Calculated properties

## tetragonal TmFePd6 [#123], (114) slab
r²SCAN results
E_surf: 1.57 J m⁻²

## cubic Pt2Ga3Si [#224], (211) slab
r²SCAN results
E_surf: 1.23 J m⁻²

## hexagonal Nb2Fe3Al [#194], (0001) slab
r²SCAN results
E_surf: 2.54 J m⁻²

## orthorhombic Sc6Hf2H15 [#44], (010) slab
r²SCAN results
E_surf: 1.47 J m⁻²